DFT results

Calculations on the (110) face of tetragonal Ga2Co3V [P4/mmm] (7.6 Å film) with PBEsol yield a surface energy of 2.22 J/m2.
Calculations on the (111) surface of Na2PdH6 [Fm-3m] (12.5 Å film) with PBEsol yield a surface energy of 0.19 J/m2.
With PBEsol, we obtain for the (110) surface of Mg5Rh4Pt [P4/mmm] (4.4 Å film) a surface energy of 1.57 J/m2.
With HSE06, we obtain for the (100) surface of BaIr2In5 [Immm] (10.9 Å film) (remark: doubtful: it includes the strain energy of another functional's geometry) a surface energy of 0.92 J/m2.
Calculations on the (010) face of monoclinic Ni6CoFe3 [P2_1/m] (8.0 Å film) with PET-OMat-S (machine-learned potential) yield a surface energy of 2.06 J/m2.
Calculations on the (0001) surface of ilmenite-type ZnSnO3 [R-3] (9.4 Å film) with LDA (remark: doubtful: it includes the strain energy of another functional's geometry) yield a surface energy of 0.62 J/m2.
Calculations on the (100) face of tetragonal NiCaGe [P4/nmm] (8.3 Å film) with LDA (remark: doubtful: it includes the strain energy of another functional's geometry) yield a surface energy of 1.10 J/m2.
Calculations on the (100) face of orthorhombic GaIn2Te2Se [Imm2] (8.4 Å film) with HSE06 (remark: doubtful: it includes the strain energy of another functional's geometry) yield a surface energy of 0.27 J/m2.
With HSE06, we obtain for the (110) surface of ZrTiSi4 [Pmma] (7.6 Å film) (remark: doubtful: it includes the strain energy of another functional's geometry) a surface energy of 1.74 J/m2.
Calculations on the (10-11) face of trigonal Al2ScSi2 [P-3m1] (9.3 Å film) with SCAN+rVV10 (remark: doubtful: it includes the strain energy of another functional's geometry) yield a surface energy of 1.03 J/m2.
With MACE-MPA-0 (machine-learned potential), we obtain for the (11-20) surface of HfZr2S6 [P-3m1] (7.0 Å film) a surface energy of 0.36 J/m2.
Calculations on the (010) face of monoclinic CdTlRbSe2 [C2/m] (8.8 Å film) with HISS (remark: doubtful: it includes the strain energy of another functional's geometry) yield a surface energy of 0.29 J/m2.
With r2SCAN+D3(BJ)-ATM, we obtain for the (010) face of orthorhombic SrSiO3 [Pna2_1] (5.6 Å film) a surface energy of 0.69 J/m2.
With rev-vdW-DF2, we obtain for the (100) surface of HfGeTe [P4/nmm] (7.7 Å film) (remark: doubtful: it includes the strain energy of another functional's geometry) a surface energy of 1.30 J/m2.
With HSE06, we obtain for the (101) face of tetragonal Al4NiLa2Ge2 [I4/mmm] (12.4 Å film) (remark: doubtful: it includes the strain energy of another functional's geometry) a surface energy of 1.13 J/m2.
Calculations on the (001) surface of ZrTiGe [I4/mmm] (7.4 Å film) with HISS (remark: doubtful: it includes the strain energy of another functional's geometry) yield a surface energy of 1.77 J/m2.
With TM, we obtain for the (110) face of tetragonal Cr2MoNbC2 [P4mm] (6.5 Å film) (remark: doubtful: it includes the strain energy of another functional's geometry) a surface energy of 2.22 J/m2.
Calculations on the (010) face of orthorhombic ZnCd2S2Te [Imm2] (6.3 Å film) with r2SCAN yield a surface energy of 0.43 J/m2.
Calculations on the (11-20) face of trigonal Bi2Sn2Cu3Au [P3m1] (10.7 Å film) with HSE06 (remark: doubtful: it includes the strain energy of another functional's geometry) yield a surface energy of 0.65 J/m2.
With r2SCAN+D3(BJ), we obtain for the (11-20) surface of BaSrPt [P3m1] (11.0 Å film) a surface energy of 0.65 J/m2.
Calculations on the (11-20) face of rhombohedral Ru5Mo2 [R-3m] (4.0 Å film) with PET-OMat-S (machine-learned potential) yield a surface energy of 2.55 J/m2.
With PBEsol, we obtain for the (100) face of tetragonal AlIr2ZrCa [I-4m2] (4.2 Å film) a surface energy of 1.46 J/m2.
Calculations on the (110) face of cubic Zn2AuTi [F-43m] (8.8 Å film) with HSE06 (remark: doubtful: it includes the strain energy of another functional's geometry) yield a surface energy of 1.30 J/m2.
Calculations on the (101) face of tetragonal Fe2CaSi2 [I4/mmm] (3.6 Å film) with MACE-MPA-0 (machine-learned potential) yield a surface energy of 1.68 J/m2.